We ran r²SCAN on Al3GaN4 in Pmn21, orthorhombic and found that its electronic dielectric constant used for the polaron calculation is 4.47 and its static dielectric constant ε_0 in the Fröhlich polaron model is 8.6.

We ran r²SCAN on GaNdO4Sr in Cmcm, orthorhombic and found that its electronic dielectric constant used for the polaron calculation is 4.18.

When Er2O2S in P-3m1, trigonal is calculated with r²SCAN, the electronic dielectric constant used for the polaron calculation is 4.74 and the static dielectric constant ε_0 in the Fröhlich polaron model is 12.8.

We ran perturbation theory for the dielectric response (r2SCAN) on Hg3Cd5As4Br4 in P2/m and found that its electronic dielectric constant used for the polaron calculation is 6.94.